## Lu3 N1 Te3 (P-62m)
PBEsol results
remark: doubtful
formation energy: -1.33 eV atom⁻¹

## H6 Ti1 Zn1 (R-3m), at p = 20 GPa
PBEsol results
mean density of states in a window of roughly ±0.2 eV centred on E<sub>F</sub>: 0.181 states/eV per atom

## VMn2O6 (Cmce)
PBE+U results
magnetization M: 0.78 μ_B/atom

## thiospinel manganese thiochromite
HSEsol results
remark: not the ground state
theoretical bandgap energy: 1.92 eV

## Br4 Cr4 O1 S3, two-dimensional structure, biaxial in-plane strain ε = +1%
PBEsol results
mean distance to the closest neighbouring atom: 2.292 Å
vertical distance between the top and bottom atoms: 5.560 Å
minimum distance from O to its nearest neighbors: 2.064 Å
longest center-to-vertex distance in the O coordination polyhedron: 2.176 Å

## S3 Se1 Sn2 (Ima2), +1% (001) biaxial strain
PBE results
V/N: 25.6 Å³ per atom

## BaYAg2O5 (P4/mmm)
MACE-MPA-0 (machine-learned potential) results
V/N: 15.1 Å³ per atom

## Ge1 Sn1 (P6<sub>3</sub>mc), +1.2% (11-20) biaxial strain
PET-OMAD-S (machine-learned potential) results
E<sub>strain</sub>: 2.286 meV/atom
average in-plane normal stress (+ tensile, − compressive): 1.090 GPa

## Hf2NbTi5Si8 (Pmm2), +1.2% biaxial strain in the (010) plane
r2SCAN results
mean density of states in a window of roughly ±0.4 eV centred on E<sub>F</sub>: 0.516 states/eV per atom
E<sub>strain</sub>: 2.171 meV/atom
average in-plane normal stress (+ tensile, − compressive): 1.937 GPa

## Ge1 Pt2 Si1 (Pmn2<sub>1</sub>)
revPBE results
theoretical bandgap energy: 0.00 eV

## Ta1 W1 (Cmmm)
PET-MAD-S 1.6 (machine-learned potential) results
V/N: 16.9 Å³ per atom

## Al1 Ga1 N2 (P3m1), -2.4% (11-20) biaxial strain
PBE results
strain component in the direction normal to (11-20): 1.651 %

## Al2PSb (R3m), -1% biaxial strain in the (10-10) plane
HSE06 results
theoretical lowest direct bandgap: 1.076 eV

## FeSi<sub>2</sub> (iron disilicide) (P4/mmm)
RPBE results
lowest optical phonon frequency at Γ (imaginary shown as negative): 222.4 1/cm

## Fe1 Ni1 Pd1 Pt1 (Pmmm), +2% uniaxial strain parallel to [010]
MACE-MPA-0 (machine-learned potential) results
E<sub>strain</sub>: 2.793 meV/atom
uniaxial normal stress (compression negative): 3.344 GPa

## Al8O8TeSe3 (C2/m), at 5 GPa
PET-OMAD-S (machine-learned potential) results
V/N: 14.8 Å³ per atom

## MoReS4 (P-6m2), at 3 GPa
LDA results
mean density of states in a window of roughly ±0.2 eV centred on E<sub>F</sub>: 0.526 states/eV per atom
maximum local spin moment: 0.000 Bohr magnetons

## RbBiTe2 (P63/mmc)
PET-OMat-S (machine-learned potential) results
formation energy: -0.61 eV atom⁻¹

## Zn3 Zr1 (Pm-3m)
WC results
remark: without LO-TO splitting
highest optical phonon frequency at Γ: 222 1/cm

## O3 Pb1 Ru1 Te1 (Amm2)
SevenNet-l3i5 (machine-learned potential) results
V/N: 19.4 Å³ per atom

## Br1 N1 W1, two-dimensional structure
MS2 results
theoretical bandgap energy: 0.00 eV

## S1 Se1 Zr1 (P3m1), fixed SnSSe cell
HSEsol results
theoretical lowest direct bandgap: 1.931 eV

## Ge2 Si1 Sn1 (R3m)
PBEsol results
energy relative to the P3m1 ordering with 17% unlike pairs: 0.709 meV/atom

## As1 In2 P2 Sc1 (P-6m2), at p = 1.5 GPa
PBE+D3(BJ) results
V/N: 25.8 Å³ per atom